Crystal & System & Functional & Remark & Result \\
\hline
the reaction HCHO* → HCO* + H* on Rh(111) precovered with 1.9 (EtCp) per nm² & 1.57 nm² cell & harmonic transition-state theory on RPBE//rev-vdW-DF2 & - & decadic logarithm of the forward rate coefficient in s⁻¹ at 200 °C 12.2; decadic logarithm of the forward rate coefficient in s⁻¹ at 300 °C 12.3; decadic logarithm of the forward rate coefficient in s⁻¹ at 400 °C 12.4; log10 k$_b$ (s⁻¹ per site, unit coverages) at 300 °C 6.6 \\
reaction IrCp(CO)2* → Ir(cyclo[CCHCHCHCH])(CO)2* + H* on Ir(211) precovered with 7.7 CO per nm² & in-plane cell area 1.82 nm² & harmonic transition-state theory on rev-vdW-DF2 & this method missed its lab check on clean surfaces' barriers; an adsorbate's ring lies on the surface, and has nearly left its metal; an adsorbed state may be short-lived; may be too fast, as any rise to the separated fragments isn't counted & decadic logarithm of the forward rate coefficient in s⁻¹ at 200 °C 4.8; decadic logarithm of the forward rate coefficient in s⁻¹ at 300 °C 6.3; decadic logarithm of the forward rate coefficient in s⁻¹ at 400 °C 7.4 \\
dissociation of BH$_2$N(C(CH$_3$)(NCH$_3$))(CH$_3$)* into Me-amd* and BH$_2$* on Ru(10-15) & Me-amd: N,N'-dimethylacetamidinate & harmonic transition-state theory on RPBE//rev-vdW-DF2 & a lower, chelated state may have been missed & decadic logarithm of the forward rate coefficient in s⁻¹ at 200 °C 9.6; decadic logarithm of the forward rate coefficient in s⁻¹ at 300 °C 10.3; decadic logarithm of the forward rate coefficient in s⁻¹ at 400 °C 10.9 \\
reaction MoH2Cp2* + H* → MoH2(Cp)* + CpH* on Mo(321) & - & harmonic transition-state theory on RPBE//rev-vdW-DF2 & an adsorbate's ring lies on the surface, and has nearly left its metal; only an estimate, as no saddle converged & 200 °C forward rate constant per site at unit coverages, log10(k/s⁻¹) -7.7; 300 °C forward rate constant per site at unit coverages, log10(k/s⁻¹) -4.2; 400 °C forward rate constant per site at unit coverages, log10(k/s⁻¹) -1.8 \\